Zr<sub>2</sub>PdAu intermetallic (space group P4/mmm, tetragonal) was studied in PET-MAD-S 1.6 (machine-learned potential), where its wavenumber of the lowest-lying optical phonon at the Brillouin zone centre (negative if imaginary) equals 65.11 cm^-1.